Calculated properties

Task: estimate the ωB97X-D3(BJ) result for TS(IrH(PF3)3 + CH3CH2I → IrH(C2H5)I(PF3)3, gas-phase oxidative addition) (singlet path).
Answer: magnitude of the imaginary frequency 472 cm-1 and total Hirshfeld charge on the first reactant's atoms -0.09 e

Q: What does RPBE//r²SCAN+rVV10 give for the reaction N2H4 → NH2* + NH2* (dissociative adsorption) on Ti(0001) surface, no adsorbates or surface termination groups (1.19 nm² cell) (remark: not checked against measurements; its electronic state is in doubt; r2SCAN+rVV10's magnetism here may be an artefact)?
A: The adsorption energy before reaction (negative if bound) is -0.79 eV and the reaction energy (from the separated reactants to the product) is -4.27 eV.